[a fit to the RPA's screening (on r2SCAN's bands)] orthorhombic LSAO (SrLaAlO4) (P212121): inverse range of the dielectric screening = 1.40 Å⁻¹
[r2SCAN+rVV10] CaNiIn4 (Cmcm), no spin: formation energy = -0.39 eV/atom
[r2SCAN+rVV10] cubic Ag4Sn3Se8 (P4132): formation energy = -0.32 eV/atom
[r2SCAN+rVV10] tetragonal Er5Au2Bi (I4/mcm): elongation of the equilibrium crystal shape = 1, Wulff shape flatness = 1.18, Wulff area fraction of the main facet family = 16 %, ⟨γ⟩_Wulff = 1.31 J/m², formation energy at a particle size of 5 nm = -0.566 eV/atom, equilibrium crystal shape (ECS) sphericity Ψ = 0.97
[r²SCAN] tetragonal Ba4Sn3O10(001) (I4/mmm): surface energy per unit area = 0.53 J/m²
[r2SCAN+U] Mg2VO3 (P-3m1), (10-12) surface: adsorption energy E_ads of H2O on a surface metal or metalloid cation = -0.70 eV, adsorption energy E_ads of NH3 on a surface metal or metalloid cation = -0.79 eV, H2O adsorption energy minus NH3 adsorption energy on a metal/metalloid cation = 0.08 eV
[r2SCAN+rVV10] monoclinic Nd5Te7(31-1) (C2/m): work function φ = 3.57 eV
[HSE] orthorhombic CsHoCdTe3 (Cmcm) (remark: 4f levels left out): calculated electronic band gap = 2.20 eV